antipolar o-ZrO2 (100) film (Pbca, freestanding, 6 cation layers thick), pristine surface, indexed using lattice parameters 10.1, 5.3 and 5.1 Å; PBEsol on r²SCAN+rVV10 geometries (remark: not checked against measurements; it may have no barrier to the lower form; only metastable); specific surface energy (mean of both faces): 1.73 J/m2; energy with respect to the bulk monoclinic (P21/c) phase: 521.5 meV per cation; magnitude of the vacuum-level step across the film: 0.00 eV
initially clean Al(110) with 1.1 Br atoms added per nm², recoil ejection of AlBr from the surface, 2.765 eV center-of-mass recoil of AlBr along the outward normal, with its Al atom 2.32 Å below the highest atom and 7 Al-Al bonds to the substrate, cell area 0.90 nm², T = 0 K, one trajectory; r²SCAN molecular dynamics; surface-normal KE of AlBr at 23.44 fs: 2.41 eV; surface-normal KE of AlBr at 50.71 fs: 1.73 eV; surface-normal KE of AlBr at 81.88 fs: 1.11 eV; surface-normal KE of AlBr at 120.84 fs: 0.67 eV; surface-normal KE of AlBr at 171.48 fs: 0.38 eV
Si on Hf's site near the interface of orthorhombic Hf0.5Zr0.5O2(100) on amorphous SiO2, 6.3 Å into the orthorhombic Hf0.5Zr0.5O2 from interface 1, at a site bonded to 7 O; HSE (remark: one site in one model; involves a charge at which the stack's own anions bond to each other; this method missed its lab check; includes rebonding); mass-weighted displacement ΔQ between charge states +2 and 0: 9.5 amu^½ Å
sinoite (disilicon dinitride oxide), zinc interstitial (Zn_{i}); r²SCAN with HSE06 band edges (remark: a lower state may be missing; the host's gap may be too narrow); (+1/0) charge transition level above the VBM: 3.49 eV; (+1/0) charge transition level below the CBM: 3.13 eV
alpha-quartz silicon(IV) oxide (space group No. 154), copper interstitial adjacent to germanium substituting for silicon (Cu_{i}–Ge_{Si}), charge 0, spin 1/2, about C1 symmetry, nucleus: O with 1 Si at 1.61 Å, 1 Cu at 1.93 Å and 1 Ge at 2.09 Å, 1.93 Å from the atom with the most spin; r²SCAN on HSE06 geometries (remark: this charge is never the stable one; in a test radical the isotropic part was over 25% off the all-electron value); isotropic hyperfine parameter a for ¹⁷O: -180 MHz; axial component of the ¹⁷O hyperfine tensor, (A∥ − A_iso)/2: -31.2 MHz
amorphous In-Ga-Zn-O (In:Ga:Zn = 2:1:2), O atom (bonded to 1 In, 1 Ga and 2 Zn; 3.06 Å from the defect) at interstitial H (charge -1; as H on metal; nearest metals Zn at 1.7 Å, Ga at 2.0 Å, Zn at 2.0 Å, Ga at 3.1 Å and Zn at 3.2 Å); r²SCAN (remark: not checked against measurements; a learned potential made the glass; usually not the lowest form at this charge; without the cell's charged background, about 0.2 eV higher per unit of positive charge; with the core hole its sign may differ); initial-state chemical shift of the O 1s binding energy from its mean in the defect-free film: 0.28 eV; initial-state O 1s core-level binding energy shift relative to the same atom in the defect-free structure: -0.15 eV
tin substituting for gallium together with added hydrogen near the amorphous Al2O3/amorphous InGaZnO4 interface, 2.5 Å into the a-InGaZnO4 from interface 2; HISS (remark: one site in one model; includes a wider rearrangement of the stack; not checked against measurements); energy required to remove the H atom to a free neutral atom at fixed defect charge +1: 1.25 eV; binding energy of H relative to a free H atom (positive if bound), Fermi level at the CBM of amorphous InGaZnO4: 2.46 eV
near-interface oxygen vacancy in a-ZrO2/a-Al2O3, depth 0.6 Å in a-ZrO2 from interface 1, site with 3 Zr bonds, Fermi level at the a-ZrO2 valence-band maximum, referenced to O2 molecules; r²SCAN (remark: one site in one model; not converged with the cell's size; a lower structure may be missing; not checked against measurements); ΔHf (q = +2): -0.58 eV